Simulation summary

optB86b-vdW predicts that Y replacing Ba in Rh<sub>3</sub>BaGe<sub>2</sub> (P6/mmm) (1 in 6) (remark: doubtful: it includes the strain energy of another functional's geometry) has a substitution energy of -0.43 eV.